Formula & Symmetry & Case & Method & Remark & Substitution energy [eV] \\
\hline
Al3BiAsSb & P3m1 & Pb substituting for Al (next to 1 As and 3 Sb), 1 in 12 & MACE-MPA-0 (machine-learned potential) & - & 1.15 \\
zinc blende gallium phosphide & F$\bar{4}$3m & $\mathrm{Ge_{P}}$ center, sublattice concentration 1/16 & PBE & doubtful: it includes the strain energy of another functional's geometry & 1.58 \\
CuAu-type InGaP$_2$ & - & $\mathrm{Cd_{In}}$ center, sublattice concentration 1/8 & PBE & doubtful & 0.90 \\
In$_2$Fe$_2$CSe & P4mm & $\mathrm{Sb_{Se}}$ center, sublattice concentration 1/4 & PBE & doubtful: it includes the strain energy of another functional's geometry & 0.60 \\
TaNb$_3$N$_4$ & P$\bar{6}$m2 & $\mathrm{Sn_{Nb}}$ center (site 2 of 2), sublattice concentration 1/12 & PBE & - & 5.18 \\
NaSi (sodium silicide) & C2/c & $\mathrm{Ge_{Si}}$ center (site 1 of 2), sublattice concentration 1/16 & PBE & doubtful: it includes the strain energy of another functional's geometry & -0.21 \\
B2 NiGa & - & $\mathrm{In_{Ga}}$ center, sublattice concentration 1/16 & PBE & - & 0.78 \\
Cd$_2$SeTe & R3m & $\mathrm{Sb_{Cd}}$ center (next to 3 Se and 1 Te), sublattice concentration 1/14 & MACE-MPA-0 (machine-learned potential) & - & 1.76 \\
beta-magnesium chloride & P$\bar{3}$m1 & $\mathrm{Se_{Cl}}$ center, biaxial ε$_∥$ = +1% on (0001), doping level 1/36 & r2SCAN+D3(BJ) & doubtful: it includes the strain energy of another functional's geometry & 3.36 \\
M'-yttrium tantalate & - & $\mathrm{F_{O}}$ center (4-fold site), sublattice concentration 1/16 & WC & doubtful: it includes the strain energy of another functional's geometry & 1.62 \\
AlVC$_2$ & P3m1 & $\mathrm{W_{V}}$ center (5-fold site), (0001) biaxial strain ε$_∥$ = +2% (ordered-cell indexing), 1 of 8 sublattice sites & SevenNet-0 (machine-learned potential) & - & 0.39 \\
CaBe$_2$Ge$_2$ & P4/nmm & $\mathrm{Hf_{Ca}}$ center, sublattice concentration 1/8 & PBE & - & 1.49 \\